[PBEsol] low-cristobalite SiO2(101) (single-silanol coverage: 4.9 nm⁻²), band of the Si-O stretch of OH bonded to Hf and Si (one mode per cell) at the reacting site after the step Ta-O-H* + HfCl4 → Ta-O-HfCl3* + HCl (earlier: TaCl5 binds at O-H and loses Cl as HCl, then H2O replaces the grafted group's Cl with OH, releasing HCl (four times)), computational cell 1.6 nm² in area (remark: not checked against measurements; the product may have lower forms): infrared band strength per cell for out-of-plane polarisation = 17 km/mol